{"formula": "ScTiCo2", "sg": "P4/mmm", "case": "Nb substituting for Sc, 1 in 8", "xc": "BEEF-vdW", "DOS within ~0.4 eV of E_F [states/eV per atom]": 0.825, "electron spin polarization in an energy window around E_F [%]": 16.25, "total magnetic moment per cell [μB]": 9.799, "largest local magnetic moment (spin contribution) [μB]": 0.822}
{"formula": "LiMoOsAl intermetallic", "sg": "No. 216", "xc": "PBEsol", "DOS within ~0.4 eV of E_F [states/eV per atom]": 0.228}
{"formula": "BaAg2Ge2 (barium silver germanide)", "sg": "No. 139", "xc": "r2SCAN+SOC", "DOS within ~0.4 eV of E_F [states/eV per atom]": 0.354}
{"formula": "Pt2Ge", "sg": "P31m", "xc": "LDA", "DOS within ~0.4 eV of E_F [states/eV per atom]": 0.225}
{"formula": "ordered Zr0.5Ti1.5C", "sg": "No. 164", "case": "neutral V_Zr defect, supercell size: 36 atoms", "xc": "rev-vdW-DF2", "DOS within ~0.4 eV of E_F [states/eV per atom]": 0.915}
{"formula": "ZrCo2BSi", "sg": "No. 107", "case": "Al_B defect, 1 in every 5 substituted", "xc": "GAM", "DOS within ~0.4 eV of E_F [states/eV per atom]": 0.602}
{"formula": "Ta9VMo6 intermetallic", "sg": "No. 8", "case": "two dopants in close proximity", "xc": "r2SCAN", "DOS within ~0.4 eV of E_F [states/eV per atom]": 0.887, "E(pair) − E(isolated defects) [eV]": -0.066}
{"formula": "TaMoS4", "sg": "Pmma", "xc": "HSE06+D3(BJ)", "DOS within ~0.4 eV of E_F [states/eV per atom]": 0.303, "G_H [GPa]": 45.32, "Hill-averaged Young's modulus [GPa]": 111.8, "Poisson's ratio (Hill)": 0.234}
{"formula": "CaNbPd6 intermetallic", "sg": "No. 123", "xc": "LDA", "remark": "doubtful", "DOS within ~0.4 eV of E_F [states/eV per atom]": 0.503}
{"formula": "Nb4NiAs (niobium nickel arsenide)", "sg": "No. 124", "case": "neutral V_As defect, supercell size: 24 atoms", "xc": "HSE12", "DOS within ~0.4 eV of E_F [states/eV per atom]": 0.634}
{"formula": "TiIr2In intermetallic", "sg": "No. 123", "case": "neutral N_i defect, supercell size: 32 atoms", "xc": "r2SCAN+D3(BJ)", "DOS within ~0.4 eV of E_F [states/eV per atom]": 0.392}
{"formula": "Ta2W3 intermetallic", "sg": "No. 123", "case": "vanadium replacing tungsten (site 3 of 4), 1 in every 24 substituted", "xc": "r2SCAN", "DOS within ~0.4 eV of E_F [states/eV per atom]": 0.626}
{"formula": "La4BiAs2 (lanthanum bismuth arsenide)", "sg": "No. 11", "xc": "PBEsol", "DOS within ~0.4 eV of E_F [states/eV per atom]": 0.763}
{"formula": "Ba4Ir2O9 (barium iridium oxide)", "sg": "No. 164", "case": "Br_O defect (5-fold site), 1 in every 18 substituted", "xc": "LDA", "DOS within ~0.4 eV of E_F [states/eV per atom]": 0.553, "electron spin polarization in an energy window around E_F [%]": -12.15, "total magnetic moment per cell [μB]": 5.586, "largest local magnetic moment (spin contribution) [μB]": 0.866}
{"formula": "SnW2MoS8 (tin tungsten molybdenum sulfide)", "sg": "No. 25", "case": "Ta_W defect (site 1 of 2), 1 in every 4 substituted", "xc": "r2SCAN+D3(BJ)-ATM", "DOS within ~0.4 eV of E_F [states/eV per atom]": 0.271}
{"formula": "Ti8Al2CN3O2", "sg": "No. 8", "xc": "r2SCAN+rVV10", "DOS within ~0.4 eV of E_F [states/eV per atom]": 0.391}
{"formula": "ScHfP2", "sg": "I41/amd", "xc": "PBEsol", "DOS within ~0.4 eV of E_F [states/eV per atom]": 0.314}
{"formula": "SrZn3Ga intermetallic", "sg": "No. 107", "case": "neutral V_Sr defect, supercell size: 25 atoms", "xc": "r2SCAN", "DOS within ~0.4 eV of E_F [states/eV per atom]": 0.415}
{"formula": "HfTaSnSe6 (hafnium tantalum tin selenide)", "sg": "No. 156", "case": "vanadium replacing tantalum, 1 in every 4 substituted", "xc": "LDA", "remark": "doubtful: the average over energy may be far from the value at the Fermi level itself, and can even change the other way", "DOS within ~0.4 eV of E_F [states/eV per atom]": 0.258, "electron spin polarization in an energy window around E_F [%]": 21.82}
{"formula": "NaBa3Ta2O9", "sg": "P-3m1", "case": "neutral Ta vacancy, 45-atom cell", "xc": "HSE06", "DOS within ~0.4 eV of E_F [states/eV per atom]": 0.482}
{"formula": "PdAl2 intermetallic", "sg": "No. 225", "case": "Co_Pd defect, 1 in every 8 substituted", "xc": "r2SCAN", "DOS within ~0.4 eV of E_F [states/eV per atom]": 0.406}
{"formula": "RhSi2", "sg": "C2/m", "case": "Au substituting for Rh (site 2 of 2), 1 in 12", "xc": "MS-PBEl", "DOS within ~0.4 eV of E_F [states/eV per atom]": 0.225}
{"formula": "ZrReSe4 (zirconium rhenium selenide)", "case": "Bi_Re defect in a sheet, 1 in every 6 substituted", "xc": "HSE06", "DOS within ~0.4 eV of E_F [states/eV per atom]": 0.247}
{"formula": "PdAl3 intermetallic", "sg": "No. 62", "case": "neutral V_Pd defect, supercell size: 32 atoms", "xc": "r2SCAN+SOC", "DOS within ~0.4 eV of E_F [states/eV per atom]": 0.285}
{"formula": "Y3PtAl3Si2", "sg": "P-62m", "xc": "PBEsol", "DOS within ~0.4 eV of E_F [states/eV per atom]": 0.375}
{"formula": "Ta2WN3", "sg": "P-6m2", "xc": "r2SCAN", "DOS within ~0.4 eV of E_F [states/eV per atom]": 0.325}
{"formula": "Ti8Si2C3N3", "sg": "No. 164", "xc": "rev-vdW-DF2", "DOS within ~0.4 eV of E_F [states/eV per atom]": 0.329}
{"formula": "Sr2MnFeO6", "sg": "P4/mmm", "case": "neutral Mn-on-Fe antisite, 40-atom cell", "xc": "OFR2", "DOS within ~0.4 eV of E_F [states/eV per atom]": 0.241, "electron spin polarization in an energy window around E_F [%]": 24.10, "total magnetic moment per cell [μB]": 26.53, "largest local magnetic moment (spin contribution) [μB]": 2.985}
{"formula": "NaBa3Ru2O9 (sodium barium ruthenium oxide)", "sg": "No. 164", "case": "neutral C_i defect, supercell size: 30 atoms", "xc": "PBEsol", "DOS within ~0.4 eV of E_F [states/eV per atom]": 0.481}
{"formula": "Y6SbP2S3", "sg": "No. 12", "case": "Te_P defect, doped with 12.5% tellurium", "xc": "PBEsol", "DOS within ~0.4 eV of E_F [states/eV per atom]": 0.332}
{"formula": "LaPdBi2 intermetallic", "sg": "No. 12", "xc": "r2SCAN", "DOS within ~0.4 eV of E_F [states/eV per atom]": 0.546}
{"formula": "Hf2TiSe4Te2", "case": "2D slab", "xc": "HISS", "remark": "doubtful", "DOS within ~0.4 eV of E_F [states/eV per atom]": 0.058}